Relaxed structures from a DFT study of interstitial Ni at the perfect screw dislocation in GaP (F-43m)

They can include metastable forms and reference structures, such as a clean host or a free molecule. Learned potentials proposed many of the starting structures, and made any amorphous part.

The defect in the dipole's cell (Ga288NiP288, charge -2), relaxed in r2SCAN:
577
Lattice="20.4179 -18.8984 1.9269 19.8643 18.8984 -1.9277 0 0 15.4207" pbc="T T T"
Ga 28.944 9.845 -0.911
Ga 13.305 6.629 -0.654
P 13.308 8.985 -0.735
P 26.703 9.107 -0.699
Ga 15.536 9.784 -0.589
P 15.537 12.136 -0.569
Ga 24.451 13.038 -0.567
P 17.799 5.88 -0.485
P 24.482 5.946 -0.519
Ga 20.02 6.691 -0.462
P 20.011 9.05 -0.513
Ga 22.235 9.862 -0.54
P 22.228 12.224 -0.491
Ga 17.753 12.951 -0.472
Ga 17.828 3.524 -0.337
P 17.737 15.305 -0.339
Ga 19.941 16.13 -0.297
Ga 15.795 0.36 -0.036
Ga 22.357 0.412 -0.033
Ga 39.176 0.367 -0.003
P 19.875 18.484 -0.035
P 13.644 -0.489 0.051
Ga 5.565 0.461 0.1
P 24.722 -3.512 0.363
Ga 13.58 -2.845 0.376
Ga 26.96 -2.704 0.434
P 5.472 2.807 0.374
Ga 34.463 3.369 0.519
Ga 7.696 3.558 0.609
P 11.397 -3.734 0.671
P 7.699 5.928 0.708
P 29.229 -6.682 0.778
Ga 11.351 -6.053 0.757
P 32.164 2.668 0.853
Ga 30.079 6.682 0.909
P 9.939 9.044 0.932
P 31.485 -3.579 1.036
Ga 9.931 6.68 1.019
P 30.075 9.052 0.968
P 9.088 -6.692 1.088
Ga 31.472 -5.93 1.062
Ga 30.914 0.484 1.12
Ga 12.178 9.807 1.143
P 27.83 5.972 1.206
P 12.238 2.677 1.294
Ga 27.83 3.618 1.259
P 14.44 5.852 1.316
Ga 25.589 9.892 1.258
P 25.591 12.258 1.317
Ga 14.402 12.958 1.328
Ga 33.694 -2.735 1.388
Ga 16.667 6.651 1.417
Ga 23.366 6.724 1.413
P 16.661 9.008 1.356
P 23.362 9.087 1.375
Ga 18.884 9.818 1.413
P 4.56 -3.497 1.519
Ga 6.77 -2.66 1.456
P 10.306 -0.551 1.508
Ga 14.455 3.492 1.468
P 21.143 5.912 1.475
P 18.877 12.175 1.45
Ga 21.094 12.99 1.458
P 33.612 -0.392 1.56
P 18.953 2.732 1.626
P 25.621 2.806 1.552
Ga 21.167 3.552 1.618
P 21.067 15.347 1.603
Ga 12.444 0.354 1.849
P 23.474 -0.381 1.939
Ga 35.81 0.305 1.867
Ga 2.194 0.416 1.926
Ga 19.035 0.379 1.908
Ga 25.669 0.453 1.859
P 16.828 -0.442 1.955
P 6.692 -0.321 2.005
P 19.213 -16.175 2.219
Ga 21.421 -15.348 2.225
P 21.355 -3.551 2.205
Ga 16.892 -2.799 2.194
Ga 23.581 -2.736 2.241
P 14.678 -3.61 2.322
P 35.719 2.664 2.343
Ga 4.352 3.585 2.313
P 21.407 -12.987 2.361
Ga 16.894 -12.29 2.42
Ga 23.628 -12.178 2.426
Ga 19.144 -9.096 2.406
P 19.149 -6.728 2.355
Ga 21.374 -5.913 2.354
P 14.664 -13.115 2.537
P 16.918 -9.912 2.463
P 23.633 -9.815 2.452
P 25.867 -6.643 2.496
Ga 14.684 -5.971 2.454
P 28.124 -3.484 2.485
Ga 10.2 -2.799 2.507
Ga 25.86 -9.003 2.572
Ga 28.11 -5.858 2.65
P 8.823 2.887 2.622
Ga 12.454 -9.117 2.676
P 12.461 -6.756 2.682
Ga 31.2 3.649 2.777
P 31.179 5.982 2.837
Ga 8.748 0.566 2.898
Ga 28.949 9.858 2.946
P 32.595 -6.736 3.034
Ga 30.392 -2.84 2.951
P 11.078 5.872 3.013
Ga 7.965 -5.857 3.073
Ga 11.076 3.502 3.116
P 13.302 9.015 3.113
P 7.991 -3.48 3.226
P 30.675 -0.524 3.216
P 28.944 2.924 3.225
Ga 13.308 6.652 3.198
Ga 26.712 6.738 3.169
P 26.71 9.102 3.156
P 34.801 -3.585 3.343
P 24.485 5.946 3.337
P 20.01 9.042 3.34
Ga 15.532 9.802 3.257
Ga 22.233 9.855 3.314
P 15.525 12.16 3.27
Ga 24.451 13.03 3.281
P 17.793 5.866 3.367
Ga 20.016 6.682 3.392
P 22.229 12.216 3.36
Ga 17.748 12.96 3.379
Ga 37.015 -2.798 3.523
Ga 3.41 -2.724 3.502
P 15.592 2.695 3.454
Ga 17.816 3.507 3.517
Ga 24.502 3.585 3.477
P 17.726 15.316 3.51
Ga 28.825 0.656 3.647
P 22.289 2.769 3.565
Ga 19.934 16.137 3.558
P 3.274 -0.379 3.832
P 36.966 -0.445 3.784
Ga 15.635 0.35 3.822
Ga 22.36 0.414 3.831
Ga 32.739 0.379 3.776
Ga 39.159 0.373 3.845
P 19.863 18.491 3.828
P 13.387 -0.462 3.923
P 20.164 -0.414 3.851
P 26.768 -0.356 3.886
Ga 5.45 0.428 3.918
P 22.557 -16.127 4.129
P 18.017 -3.588 4.133
Ga 20.232 -2.77 4.103
Ga 18.058 -15.399 4.177
P 24.721 -3.504 4.228
Ga 13.53 -2.813 4.229
P 5.484 2.799 4.229
P 18.054 -13.032 4.32
Ga 20.274 -12.218 4.296
P 20.278 -9.853 4.334
P 22.505 -6.679 4.305
Ga 18.034 -5.948 4.276
Ga 26.967 -2.718 4.336
Ga 34.57 3.477 4.329
P 24.756 -12.954 4.359
Ga 15.811 -9.115 4.406
Ga 22.504 -9.043 4.364
P 15.814 -6.753 4.367
Ga 24.735 -5.868 4.388
Ga 13.578 -12.265 4.506
Ga 26.981 -12.161 4.524
P 26.987 -9.803 4.523
P 11.282 -3.509 4.506
P 32.356 2.678 4.527
Ga 7.686 3.675 4.503
P 13.589 -9.904 4.559
P 29.233 -6.68 4.641
Ga 11.302 -5.906 4.605
P 7.682 6.005 4.576
Ga 29.225 -9.04 4.733
Ga 30.054 6.732 4.812
P 9.941 9.054 4.787
P 30.066 9.087 4.845
P 9.08 -6.669 4.948
Ga 31.481 -5.949 4.937
Ga 9.936 6.693 4.871
P 31.479 -3.612 4.959
Ga 12.178 9.812 5.008
P 27.821 5.972 5.087
Ga 25.58 9.891 5.108
P 12.224 2.628 5.177
Ga 27.814 3.61 5.234
P 14.433 5.833 5.164
P 16.661 9.001 5.196
P 23.357 9.082 5.229
P 25.577 12.25 5.173
Ga 14.409 12.94 5.192
Ga 33.698 -2.804 5.284
Ga 6.79 -2.695 5.283
Ga 14.446 3.466 5.329
P 21.14 5.91 5.329
Ga 16.661 6.642 5.266
Ga 23.362 6.72 5.27
Ga 18.884 9.817 5.262
P 18.881 12.176 5.295
Ga 21.1 12.994 5.306
P 4.568 -3.511 5.365
P 25.6 2.806 5.424
P 21.08 15.354 5.447
Ga 8.72 0.524 5.515
P 18.951 2.732 5.477
Ga 21.166 3.551 5.472
P 33.724 -0.47 5.702
P 16.827 -0.448 5.747
Ga 19.026 0.377 5.728
P 6.583 -0.37 5.793
P 23.456 -0.378 5.799
Ga 35.891 0.335 5.773
Ga 2.196 0.418 5.808
Ga 25.654 0.457 5.776
Ga 12.355 0.317 5.918
Ga 16.885 -2.802 6.033
P 19.213 -16.169 6.066
Ga 21.423 -15.352 6.075
P 14.672 -3.615 6.145
P 21.351 -3.549 6.065
Ga 23.573 -2.731 6.105
P 21.41 -12.989 6.212
P 19.152 -6.719 6.215
Ga 21.375 -5.91 6.213
P 35.741 2.686 6.181
Ga 4.35 3.583 6.153
Ga 16.929 -12.255 6.274
Ga 23.632 -12.178 6.281
P 16.931 -9.887 6.321
P 23.633 -9.817 6.306
Ga 19.155 -9.083 6.264
Ga 14.684 -5.975 6.295
P 14.707 -13.049 6.393
Ga 25.864 -9.018 6.424
P 25.867 -6.656 6.352
P 28.123 -3.494 6.354
P 8.818 2.762 6.412
Ga 12.452 -9.109 6.504
P 12.454 -6.748 6.48
Ga 28.106 -5.858 6.51
Ga 10.2 -2.894 6.575
Ga 31.167 3.476 6.586
P 31.194 5.867 6.644
P 30.402 -0.399 6.693
Ga 30.366 -2.702 6.822
Ga 28.936 9.864 6.818
P 32.595 -6.73 6.912
Ga 7.946 -5.87 6.941
P 10.293 -0.568 6.914
Ga 11.037 3.5 6.944
P 11.064 5.865 6.862
Ga 13.305 6.628 7.045
Ga 26.691 6.767 7.02
P 13.309 8.984 6.956
P 26.696 9.12 7.01
P 7.952 -3.507 7.111
P 28.936 2.756 7.105
Ga 15.539 9.774 7.105
P 15.544 12.125 7.113
Ga 24.452 13.041 7.137
P 34.809 -3.607 7.227
P 17.798 5.878 7.22
P 24.475 5.947 7.196
Ga 20.019 6.689 7.245
P 20.011 9.049 7.193
Ga 22.234 9.863 7.167
P 22.229 12.224 7.215
Ga 17.757 12.948 7.229
Ga 3.425 -2.714 7.348
P 15.615 2.7 7.313
Ga 37.021 -2.802 7.384
P 22.276 2.77 7.426
Ga 17.826 3.522 7.37
Ga 24.494 3.583 7.354
P 17.745 15.304 7.357
Ga 19.948 16.13 7.405
Ga 32.411 0.291 7.626
P 36.979 -0.451 7.678
P 3.354 -0.366 7.691
P 20.114 -0.411 7.706
P 26.721 -0.377 7.731
Ga 15.797 0.359 7.67
Ga 22.319 0.412 7.683
Ga 39.163 0.375 7.717
P 19.879 18.484 7.669
P 13.645 -0.489 7.759
Ga 5.566 0.46 7.807
P 22.553 -16.124 7.987
Ga 18.081 -15.391 8.035
P 17.997 -3.583 7.987
Ga 20.213 -2.767 7.957
Ga 18.022 -5.945 8.132
P 24.701 -3.526 8.085
Ga 13.581 -2.845 8.086
Ga 28.872 0.49 8.135
P 5.468 2.805 8.085
P 18.065 -13.026 8.175
P 24.757 -12.954 8.217
Ga 20.283 -12.218 8.15
P 20.281 -9.855 8.189
Ga 22.505 -9.048 8.22
P 15.798 -6.747 8.224
P 22.5 -6.688 8.161
Ga 24.727 -5.882 8.241
Ga 26.926 -2.705 8.169
Ga 34.567 3.454 8.169
Ga 15.801 -9.113 8.263
Ga 7.693 3.555 8.319
Ga 13.565 -12.265 8.358
Ga 26.977 -12.147 8.408
P 13.568 -9.889 8.413
P 26.985 -9.794 8.392
P 11.398 -3.731 8.383
P 32.355 2.635 8.368
P 7.696 5.923 8.418
P 29.233 -6.678 8.498
Ga 11.351 -6.049 8.471
Ga 29.228 -9.041 8.593
Ga 30.077 6.683 8.629
P 9.938 9.03 8.641
Ga 9.929 6.669 8.728
P 30.079 9.054 8.687
P 9.086 -6.677 8.808
Ga 31.467 -5.91 8.803
P 31.46 -3.547 8.826
Ga 12.183 9.773 8.845
P 27.816 6.018 8.917
P 12.238 2.676 9.003
Ga 27.843 3.679 8.999
P 14.44 5.849 9.019
Ga 25.579 9.909 8.965
P 25.587 12.271 9.027
Ga 14.423 12.893 9.026
Ga 16.666 6.649 9.124
Ga 23.358 6.731 9.124
P 16.661 9.005 9.058
P 23.356 9.094 9.085
Ga 18.884 9.816 9.119
P 4.561 -3.495 9.224
Ga 33.691 -2.82 9.162
Ga 6.772 -2.66 9.165
P 10.309 -0.551 9.219
Ga 14.455 3.49 9.175
P 21.136 5.915 9.186
P 18.879 12.173 9.154
Ga 21.096 12.99 9.164
P 18.944 2.733 9.338
P 25.632 2.793 9.268
Ga 21.157 3.554 9.33
P 21.071 15.346 9.307
P 33.61 -0.476 9.499
Ga 35.814 0.338 9.62
Ga 2.198 0.416 9.632
Ga 12.447 0.353 9.559
Ga 19.024 0.381 9.622
Ga 25.596 0.414 9.598
P 16.821 -0.442 9.667
P 23.406 -0.385 9.651
P 6.695 -0.322 9.713
P 19.219 -16.167 9.928
Ga 21.428 -15.347 9.937
P 21.338 -3.555 9.916
Ga 16.89 -2.799 9.906
P 14.676 -3.61 10.033
Ga 23.555 -2.735 9.954
P 35.725 2.687 10.04
Ga 4.347 3.581 10.027
P 21.409 -12.985 10.071
Ga 16.927 -12.263 10.127
Ga 23.63 -12.179 10.137
Ga 19.152 -9.088 10.116
P 19.147 -6.725 10.066
Ga 21.369 -5.914 10.065
P 14.704 -13.065 10.235
P 16.929 -9.895 10.172
P 23.633 -9.816 10.162
P 25.866 -6.648 10.208
Ga 14.685 -5.971 10.166
P 28.132 -3.488 10.197
Ga 10.201 -2.797 10.22
Ga 25.859 -9.006 10.284
P 8.822 2.885 10.333
Ga 12.456 -9.114 10.39
P 12.462 -6.754 10.395
Ga 28.108 -5.856 10.365
Ga 31.234 3.495 10.427
P 31.217 5.872 10.492
Ga 8.749 0.565 10.608
Ga 28.859 0.602 10.609
P 32.611 -6.782 10.733
P 11.078 5.866 10.724
Ga 28.952 9.858 10.66
Ga 7.963 -5.848 10.791
Ga 30.394 -2.819 10.789
Ga 11.076 3.497 10.827
P 13.307 8.994 10.821
P 7.99 -3.473 10.941
P 28.964 2.923 10.896
Ga 13.311 6.638 10.907
Ga 26.693 6.783 10.866
P 26.701 9.135 10.863
P 34.854 -3.67 11.039
P 24.48 5.953 11.043
Ga 15.537 9.784 10.97
Ga 22.229 9.858 11.026
P 15.537 12.135 10.984
Ga 24.447 13.031 10.995
P 17.789 5.87 11.08
Ga 20.012 6.684 11.104
P 20.006 9.045 11.052
P 22.225 12.218 11.073
Ga 17.754 12.951 11.086
Ga 37.039 -2.808 11.224
Ga 3.414 -2.726 11.209
P 15.589 2.697 11.167
Ga 17.812 3.51 11.231
Ga 24.496 3.587 11.166
P 17.739 15.306 11.216
P 22.281 2.773 11.274
Ga 19.942 16.133 11.266
P 36.983 -0.456 11.493
P 3.278 -0.38 11.537
P 26.829 -0.32 11.522
Ga 15.635 0.352 11.537
P 19.877 18.487 11.53
P 13.388 -0.462 11.636
P 20.148 -0.414 11.57
Ga 32.653 0.285 11.57
Ga 5.453 0.427 11.625
Ga 22.338 0.417 11.551
Ga 39.17 0.37 11.551
P 30.507 -0.62 11.714
P 22.552 -16.129 11.845
P 18.012 -3.589 11.846
Ga 20.225 -2.77 11.817
Ga 18.073 -15.398 11.893
P 24.711 -3.502 11.929
Ga 13.53 -2.812 11.941
P 5.483 2.796 11.941
P 18.058 -13.031 12.033
Ga 20.278 -12.218 12.009
P 20.278 -9.854 12.045
P 22.502 -6.68 12.014
Ga 18.032 -5.95 11.989
Ga 26.94 -2.668 11.996
Ga 34.571 3.452 12.049
P 24.751 -12.959 12.071
Ga 15.812 -9.119 12.118
Ga 22.504 -9.044 12.075
P 15.812 -6.756 12.079
Ga 24.73 -5.865 12.093
Ga 13.587 -12.28 12.211
Ga 26.976 -12.171 12.235
P 26.98 -9.816 12.234
P 11.283 -3.509 12.218
P 32.373 2.62 12.242
Ga 7.685 3.671 12.215
P 13.59 -9.916 12.268
P 29.23 -6.709 12.348
Ga 11.303 -5.905 12.318
P 7.68 5.999 12.287
Ga 29.219 -9.062 12.443
Ga 30.081 6.67 12.481
P 9.941 9.042 12.499
P 30.08 9.043 12.536
Ga 31.497 -6.053 12.649
Ga 9.934 6.684 12.583
P 9.082 -6.668 12.662
P 31.553 -3.751 12.662
Ga 12.187 9.774 12.725
Ga 27.804 3.67 12.818
P 27.816 6.012 12.757
Ga 25.578 9.893 12.825
P 12.224 2.628 12.89
P 14.432 5.834 12.881
P 16.658 9.004 12.919
P 23.355 9.085 12.941
P 25.576 12.252 12.889
Ga 14.421 12.914 12.91
Ga 33.764 -2.895 12.961
Ga 6.787 -2.693 12.997
Ga 14.446 3.467 13.043
P 21.139 5.913 13.041
Ga 16.66 6.644 12.983
Ga 23.362 6.723 12.976
Ga 18.882 9.818 12.977
P 18.878 12.177 13.012
Ga 21.097 12.994 13.021
P 4.565 -3.51 13.079
P 25.61 2.816 13.103
Ga 8.719 0.523 13.227
P 18.95 2.733 13.19
Ga 21.165 3.553 13.181
P 21.076 15.354 13.164
P 33.766 -0.619 13.37
Ga 19.027 0.378 13.449
Ga 25.7 0.459 13.405
P 6.582 -0.369 13.505
P 16.827 -0.447 13.465
P 23.484 -0.368 13.496
Ga 35.87 0.286 13.483
Ga 2.205 0.416 13.515
Ga 12.354 0.317 13.629
Ga 16.885 -2.802 13.748
P 19.2 -16.175 13.792
Ga 21.412 -15.356 13.795
P 21.355 -3.546 13.775
Ga 23.576 -2.721 13.806
P 21.403 -12.993 13.928
P 19.152 -6.721 13.926
Ga 21.376 -5.908 13.922
P 14.672 -3.617 13.858
P 35.688 2.64 13.924
Ga 4.349 3.582 13.864
Ga 16.925 -12.263 13.988
Ga 23.626 -12.184 13.994
P 16.93 -9.894 14.034
P 23.626 -9.823 14.017
Ga 19.153 -9.085 13.976
Ga 14.683 -5.978 14.007
P 28.103 -3.523 14.02
P 30.544 -0.555 13.997
P 14.706 -13.068 14.104
Ga 25.856 -9.028 14.133
P 25.856 -6.669 14.055
P 8.819 2.762 14.123
Ga 12.454 -9.12 14.212
P 12.455 -6.756 14.19
Ga 28.092 -5.879 14.207
Ga 10.199 -2.894 14.286
Ga 31.19 3.437 14.316
P 31.202 5.838 14.348
Ga 30.371 -2.844 14.446
P 32.616 -6.785 14.626
P 10.293 -0.569 14.625
P 11.064 5.866 14.575
Ga 7.945 -5.87 14.652
P 28.902 2.871 14.678
Ga 11.037 3.501 14.657
Ga 26.704 6.751 14.726
P 7.95 -3.507 14.823
P 34.836 -3.647 14.939
P 15.616 2.702 15.027
Ga 24.5 3.584 15.029
Ga 37.032 -2.819 15.091
Ga 3.422 -2.716 15.063
Ni 32.473 -0.31 15.066
P 22.285 2.769 15.131
Ga 28.89 0.6 15.193
P 37.012 -0.471 15.368
P 3.353 -0.367 15.405
P 20.141 -0.409 15.42
P 26.775 -0.359 15.401
P 22.553 -16.127 15.7
P 18.003 -3.582 15.699
Ga 20.222 -2.766 15.668
Ga 18.034 -15.415 15.765
Ga 18.023 -5.945 15.843
P 18.048 -13.044 15.892
P 24.755 -12.956 15.928
Ga 20.269 -12.227 15.865
P 20.277 -9.861 15.901
Ga 22.502 -9.048 15.931
P 15.799 -6.751 15.935
P 22.504 -6.685 15.87
Ga 24.734 -5.875 15.945
Ga 15.799 -9.118 15.975
Ga 13.565 -12.28 16.072
Ga 26.975 -12.149 16.119
P 13.569 -9.901 16.124
P 26.983 -9.796 16.101
Ga 29.226 -9.043 16.3
